DFT results

| Compound | Space group | System | Method | Density of states within about 0.2 eV of the Fermi level [states/eV per atom] | Spin polarisation near the Fermi level [%] | Largest spin moment on one atom [μB] | Energy relative to the unstrained cell [meV/atom] | Mean in-plane stress, positive in tension [GPa] | lab value |
|---|---|---|---|---|---|---|---|---|---|
| LaMnSi2 | Cmcm | -1% isotropic strain within the (010) plane | DFT (PBEsol) | 0.418 | -13.97 | 1.775 | 2.563 | -2.377 | unstrained LaMnSi2 (TbFeSi2 type, Cmcm): ordered moment 2.07 μB (for Mn, neutron diffraction) |